Simulation summary

A surface Al atom (bonded to 4 O; 2.4 Å below the adsorbate-free surface's top heavy atom) beside reacted InMe3 (split into C2H6In (on O) and CH3 (on Al)) on pristine surface of amorphous Al₂O₃ (coverage = 0.90/nm2) was studied in r²SCAN ΔSCF on r²SCAN+rVV10 geometries (remark: its lab check passed, but had no case like this; one small patch, and a learned potential made the glass; its calibration, in a metal, may not carry over; other products may be lower), where its Al 2p3/2 binding energy (referenced to the vacuum level of the adsorbate-free surface, calibrated to one measured line) equals 80.33 eV.